First-principles data

compound  space group  case  method  average DOS within approximately ±0.2 eV of the Fermi level [states/eV per atom]
TlGaBi₂  P4/mmm  fixed TlInBi₂ cell  DFT-PBEsol  0.545